DFT results

When niobium on the hafnium site adjacent to a hydrogen interstitial defect (Nb_Hf–H_i) in monoclinic hafnium dioxide (P21/c, No. 14) (N↑ − N↓ equivalent to 0 μB at q = +2 and 1 μB at q = +1, higher-lying local minimum at q = +1) is calculated with DD-r2SCAN (remark: the pair isn't bound at some charges; the host also self-traps holes; such values missed their lab check), the emission FWHM at 0 K for hole capture in charge state +1 is 0.57 eV. We ran HSE06-D3(BJ)//r2SCAN+rVV10 on the reaction O-Cu(dmap)* + H2O → O-Cu(OH)* + Hdmap (co-reactant's ligand exchange; following O-H* + Cu(dmap)2 → O-Cu(dmap)* + Hdmap; the grafted Cu is bonded to one O and one OH of the surface; dmap = 1-dimethylamino-2-propoxo) on alpha-cristobalite SiO2 (101) surface, single silanol coverage 4.9 /nm² (1.63 nm² slab cell) (remark: r2SCAN+rVV10 missed its lab check on barriers; the reference surface relaxed to a lower form) and found that its E_a from the adsorbed state is 0.96 eV, its apparent barrier referenced to separated reactants is 0.24 eV, its E_b,rev referenced to the adsorbed products is 0.35 eV and its maximum uphill energy along the full pathway through desorption, from any state to any later one is 2.09 eV.